Computed values

formula & system & theory & remark & result \\
\hline
SiBr₃(a) → SiBr₂(a) + Br(a) on the Mo(110) facet & - & harmonic transition-state theory on rev-vdW-DF2 & this method missed its lab check on barriers; the saddle is mainly another motion than the bond's breaking; further bonds break past the saddle & log10 of the forward rate constant in s⁻¹ (200 °C) 12.0; log10 of the forward rate constant in s⁻¹ (300 °C) 12.1; log10 of the forward rate constant in s⁻¹ (400 °C) 12.1; log10 of the backward rate constant in s⁻¹ (300 °C, per site at unit coverages) -4.4 \\
the reaction CH3NH2* → CH2NH2* + H* on Si-terminated MnP-type RhSi(011) (axes b < a < c) & - & harmonic transition-state theory on RPBE//rev-vdW-DF2 & - & log10 of the forward rate constant in s⁻¹ (200 °C) -4.3; log10 of the forward rate constant in s⁻¹ (300 °C) -1.4; log10 of the forward rate constant in s⁻¹ (400 °C) 0.6; log10 of the backward rate constant in s⁻¹ (300 °C, per site at unit coverages) 4.3; log10 of the reaction probability per collision from the gas (300 °C) -11.6 \\
reaction cyclo[C(CF3)CHC(CF3)OSiO]* → SiOC(CF3)(CHC(CF3)(O))* on Rh(111) & - & harmonic transition-state theory on optB88-vdW//rev-vdW-DF2 & the same calculation in rev-vdW-DF2 missed its lab check on barriers & log10 of the forward rate constant in s⁻¹ (200 °C) 9.5; log10 of the forward rate constant in s⁻¹ (300 °C) 10.0; log10 of the forward rate constant in s⁻¹ (400 °C) 10.3; log10 of the backward rate constant in s⁻¹ (300 °C) 11.1 \\
the reaction RuOF* → RuO* + F* on Ru(0001) precovered with 5.9 I per nm² & 1.02 nm² cell & harmonic transition-state theory on r²SCAN+rVV10//rev-vdW-DF2 & the same calculation in rev-vdW-DF2 missed its lab check on clean surfaces' barriers; the barrier may be too low, as DFT didn't follow the whole path & log10 of the forward rate constant in s⁻¹ (200 °C) 4.1; log10 of the forward rate constant in s⁻¹ (300 °C) 5.5; log10 of the forward rate constant in s⁻¹ (400 °C) 6.4; log10 of the backward rate constant in s⁻¹ (300 °C, per site at unit coverages) 1.9 \\
IrH(CO)(a) → Ir(CO)(a) + H(a) on the Ir(111) facet & - & harmonic transition-state theory on r²SCAN+rVV10//rev-vdW-DF2 & the same calculation in rev-vdW-DF2 missed its lab check on barriers & log10 of the forward rate constant in s⁻¹ (200 °C) 10.4; log10 of the forward rate constant in s⁻¹ (300 °C) 10.9; log10 of the forward rate constant in s⁻¹ (400 °C) 11.3; log10 of the backward rate constant in s⁻¹ (300 °C, per site at unit coverages) 12.1 \\
the reaction CH3C(CH2)NCCH2* → CH3C(CH)NCCH2* + H* on Si-terminated CoSi2(111) & - & harmonic transition-state theory on RPBE//rev-vdW-DF2 & - & log10 of the forward rate constant in s⁻¹ (200 °C) 5.1; log10 of the forward rate constant in s⁻¹ (300 °C) 6.4; log10 of the forward rate constant in s⁻¹ (400 °C) 7.3; log10 of the backward rate constant in s⁻¹ (300 °C, per site at unit coverages) 7.7; log10 of the reaction probability per collision from the gas (300 °C) -3.0 \\
CH₂C(a) → CHC(a) + H(a) on the Ni(111) facet & - & harmonic transition-state theory on r²SCAN+rVV10//rev-vdW-DF2 & the same calculation in rev-vdW-DF2 missed its lab check on barriers & log10 of the forward rate constant in s⁻¹ (200 °C) 6.3; log10 of the forward rate constant in s⁻¹ (300 °C) 7.5; log10 of the forward rate constant in s⁻¹ (400 °C) 8.3; log10 of the backward rate constant in s⁻¹ (300 °C, per site at unit coverages) 5.6 \\
reaction Ni(Me-amd)2* + H* → Ni(Me-amd)* + HMe-amd* on Ni-terminated δ-Ni2Si(100) (axes b < a < c) & HMe-amd: N,N'-dimethylacetamidine, Me-amd: N,N'-dimethylacetamidinate & harmonic transition-state theory on r²SCAN+rVV10//rev-vdW-DF2 & the same calculation in rev-vdW-DF2 missed its lab check on barriers; the saddle is only one stage's, and another may be higher; the barrier may be far too high, as the path may not begin at the reactant's lowest pose; DFT didn't follow the whole path & log10 of the forward rate constant in s⁻¹ (200 °C, per site at unit coverages) 4.0; log10 of the forward rate constant in s⁻¹ (300 °C, per site at unit coverages) 5.6; log10 of the forward rate constant in s⁻¹ (400 °C, per site at unit coverages) 6.8; log10 of the backward rate constant in s⁻¹ (300 °C, per site at unit coverages) 2.6 \\